First-principles data

Cd₂Ti (No. 12) was studied in r2SCAN+rVV10, where its size of the spin polarisation at Fermi level equals 0.00 %.

Within r2SCAN, CaY4N4 (R3m) (remark: the magnetic order is undecided) is found to have a size of the spin polarisation at Fermi level of 0.00 %.